[HSE06] CsLiHf2S5 in No. 8: computed band gap = 2.67 eV